Simulation summary

compound & space group & system & theory & mean electron mass [electron masses] \\
\hline
YAlN2 & P3m1 & +2% biaxial strain in the (0001) plane, other dimensions held & PBEsol & 0.23 \\